Simulation summary

GaAl2AsSb2 in Imm2, (100) surface, 8.5 Å film by DFT-PBEsol -> surface energy 0.62 J/m2
(11-20)-oriented CoPd surface in R-3m, d_slab = 9.4 Å by PET-OMat-S (machine-learned potential) -> surface energy 1.68 J/m2
(001)-oriented B1 PbTe surface, d_slab = 19.7 Å by r2SCAN+rVV10 (remark: doubtful: it includes the strain energy of another functional's geometry) -> surface energy 0.33 J/m2
InAuPdSn in P3m1, (11-20) surface, 4.2 Å film by PET-MAD-S 1.6 (machine-learned potential) -> surface energy 0.82 J/m2
(010)-oriented Si2P2S surface in Cmc21, d_slab = 12.5 Å by DFT-PBEsol -> surface energy 0.74 J/m2
(001)-oriented monoclinic ZrO2 surface in P21/c, d_slab = 10.4 Å by PET-OMat-S (machine-learned potential) -> surface energy 1.23 J/m2 [measured: ZrO2 (monoclinic, P21/c): mean surface energy 2.9 J/m² (surface enthalpy, hydrated surface, averaged over facets, calorimetry on nanoparticles)]
(100)-oriented Pd2GeSi surface in Pmn21, d_slab = 5.2 Å by rev-vdW-DF2 (remark: doubtful: it includes the strain energy of another functional's geometry) -> surface energy 1.37 J/m2
MgO in F-43m, (110) surface, 9.6 Å film by r2SCAN+rVV10 (remark: doubtful: it includes the strain energy of another functional's geometry) -> surface energy 1.71 J/m2 [measured: MgO (Fm-3m): mean surface energy 1 J/m² (298 K)]
(110)-oriented BaCaSi4 surface in C2221, d_slab = 19.5 Å by WC (remark: doubtful: it includes the strain energy of another functional's geometry) -> surface energy 0.79 J/m2
(100)-oriented In5N2P3 surface in Imm2, d_slab = 5.8 Å by DFT-PBE (remark: doubtful: it includes the strain energy of another functional's geometry) -> surface energy 0.68 J/m2
(110)-oriented rock-salt TaC surface in Fm-3m, d_slab = 9.4 Å by DFT (LDA) (remark: doubtful: it includes the strain energy of another functional's geometry) -> surface energy 3.89 J/m2 [measured: TaC (phase not stated): mean surface energy 1.29 J/m² (1373 K)]
(0001)-oriented Al3Ni2 surface in R-3m, d_slab = 9.9 Å by AM05 -> surface energy 1.32 J/m2
(001)-oriented orthorhombic perovskite SrZrO3 surface in Pnma, d_slab = 5.8 Å by DFT-PBEsol -> surface energy 1.13 J/m2
Li4NH in I41/a, (001) surface, 9.8 Å film by WC (remark: doubtful: it includes the strain energy of another functional's geometry) -> surface energy 0.87 J/m2
(10-10)-oriented wurtzite InP surface, d_slab = 14.5 Å by Vashishta (force field) -> surface energy 0.50 J/m2 [measured: InP (F-43m): surface energy 0.86 J/m² (single crystal, (110) face, indentation bend fracture)]
(100)-oriented CuVOTe surface in P4/nmm, d_slab = 5.4 Å by DFT-PBEsol -> surface energy 0.61 J/m2
CsKPtCl3Br3 in R3m, (11-20) surface, 11.2 Å film by DFT-PBEsol (remark: doubtful: it includes the strain energy of another functional's geometry) -> surface energy 0.12 J/m2
(100)-oriented CaCoNiAs2 surface in I-4m2, d_slab = 6.0 Å by PET-OMat-S (machine-learned potential) -> surface energy 0.92 J/m2
(11-20)-oriented InGa2Sb2Bi surface in P3m1, d_slab = 6.7 Å by DFT-PBE (remark: doubtful: it includes the strain energy of another functional's geometry) -> surface energy 0.38 J/m2
AgReO4 in I41/a, (001) surface, 14.5 Å film by DFT-PBE -> surface energy 0.16 J/m2
(10-10)-oriented YSc2N3 surface in P-3m1, d_slab = 11.3 Å by MACE-MPA-0 (machine-learned potential) -> surface energy 2.38 J/m2
(11-20)-oriented LaAgF4 surface in R-3m, d_slab = 6.2 Å by DFT-PBEsol -> surface energy 0.47 J/m2
(11-20)-oriented CoCu surface in P-6m2, d_slab = 5.0 Å by PET-OMat-S (machine-learned potential) -> surface energy 1.95 J/m2
(110)-oriented rock-salt SrTe surface in Fm-3m, d_slab = 7.0 Å by PW91 (remark: doubtful: it includes the strain energy of another functional's geometry) -> surface energy 0.61 J/m2